amorphous SiO2 with 4.1 OH per nm², reaction O-H* + Ru(EtCp)2 → O-Ru(EtCp)* + EtCpH (Ru(EtCp)2 = bis(ethylcyclopentadienyl)ruthenium) at a full inhibitor layer of butylphosphonic acid (bound by BuPO3H2 + OH* → PC4H10O3* + H2O; 3.4 per nm²), 1.45 nm² cell
functional: HSE06-D3(BJ)//r²SCAN+rVV10
remark: not checked against measurements; from a constrained structure, not a true saddle; one patch of a glass that a learned potential made; the slab has a lower form
TS energy relative to separated reactants: 7.24 eV
energy barrier with respect to the adsorbed state: 8.10 eV

bare Ru(0001) slab, reaction Ru(tmm)(CO)3 → C7H5O3Ru* + H* (by C-H scission; Ru(tmm)(CO)3 = tricarbonyl(trimethylenemethane)ruthenium) at a full inhibitor layer of acetic acid (bound by AcOH → C2H3O2* + ½ H2; 7.6 per nm²), surface cell area 1.57 nm²
functional: rev-vdW-DF2//r²SCAN+rVV10
remark: not checked against measurements; from a constrained structure, not a true saddle; the inhibitors move aside, over an unknown barrier
TS energy relative to separated reactants: 5.35 eV
energy barrier with respect to the adsorbed state: 5.65 eV
E<sub>TS</sub>(inhibited) − E<sub>TS</sub>(uninhibited), each at its best site: 8.38 eV

bare W(110) slab, reaction AlMe3 → AlMe2* + Me* (AlMe3 = trimethylaluminium) at a full inhibitor layer of (dimethylamino)trimethylsilane (bound by SiMe3(NMe2) → SiC5H14N* + ½ H2; 2.0 per nm²), less one molecule per cell,, surface cell area 1.48 nm²
functional: optB88-vdW//r²SCAN+rVV10
remark: not checked against measurements
TS energy relative to separated reactants: -1.76 eV
energy barrier with respect to the adsorbed state: 0.06 eV
final-state energy with products adsorbed, relative to reactants at infinite separation: -2.20 eV

amorphous Si3N4 with 4.3 NH2 and 4.3 NH per nm², reaction WF6 → WF5* + F* at a full inhibitor layer of acetylacetone (enol) (bound by Hacac + NH2* → C5H7O2* + NH3; 3.4 per nm²), 1.16 nm² cell
functional: rev-vdW-DF2//r²SCAN+rVV10
remark: not checked against measurements; from a constrained structure, not a true saddle; its edge-sharing tetrahedra may be unusually reactive; one patch of a glass that a learned potential made; the slab has a lower form
TS energy relative to separated reactants: 1.40 eV
E<sub>TS</sub>(inhibited) − E<sub>TS</sub>(uninhibited), each at its best site: 1.72 eV